First-principles data

Crystal; Symmetry; Case; Theory; Remark; Result; expt.
zinc-blende BeS; F-43m; -1% uniaxial strain along [110]; HSE12s; -; calculated energy gap 4.02 eV; unstrained BeS (F-43m): band gap = 5.5 eV
trigonal ordered GaP₀.₇₅As₀.₂₅; #156; +1% (112̄0) biaxial strain, out-of-plane dimension fixed; r2SCAN meta-GGA; -; "strain energy per atom 2.667 meV/atom; mean biaxial stress (tension positive) 2.005 GPa"; -
tetragonal Al₃Cr₈C; #89; -; DFT (PBEsol); -; "DOS within ~0.4 eV of EF 0.932 states/eV per atom; arithmetic mean of the Voigt and Reuss shear moduli 89.52 GPa; aggregate Young's modulus Y (VRH) 233.5 GPa; elastic stiffness c11 298.6 GPa; elastic stiffness c12 195.8 GPa; elastic stiffness c13 123.7 GPa"; -
rhombohedral PtV₃Hf₂; #166; -; revTPSS; doubtful: it includes the strain energy of another functional's geometry; enthalpy of formation -0.45 eV/atom; -